We ran HISS on an O vacancy in amorphous InGaZnO4 of low density (4.75 g/cm³) (168-atom sample no. 2, Fermi level at the conduction band minimum, against ½O2) (remark: a learned potential made the glass; not checked against measurements) and found that its combined formation (lowest) and long-range migration energy, E_f + E_b, in the +2 charge state is 5.75 eV.